Simulation summary

8-formula-unit SrHfO₃ perovskite supercell with 6 Sn substituted for Hf, one quasi-random cell, stress-free, space group P-1, pseudocubic axes a ≤ b ≤ c by PBEsol on r2SCAN+rVV10 geometries (remark: not checked against measurements) → site-averaged aa component of the Hf Born effective charge tensor 5.48 e, mean hafnium dynamical effective charge along the b axis 5.48 e, average c-axis Born charge of hafnium 5.72 e, site-averaged aa component of the O Born effective charge tensor -2.37 e, mean oxygen dynamical effective charge along the b axis -2.39 e, average c-axis Born charge of oxygen -2.40 e
a (110) superlattice of perovskite SrTiO3 and SrHfO3, 2 and 2 cation planes in turn, stress-free, space group Pc, pseudocubic axes a ≤ b by PBEsol on r2SCAN+rVV10 geometries (remark: not checked against measurements) → site-averaged aa component of the Hf Born effective charge tensor 6.26 e, mean hafnium dynamical effective charge along the b axis 6.26 e, average c-axis Born charge of hafnium 5.77 e, site-averaged aa component of the O Born effective charge tensor -2.93 e, mean oxygen dynamical effective charge along the b axis -2.93 e, average c-axis Born charge of oxygen -2.74 e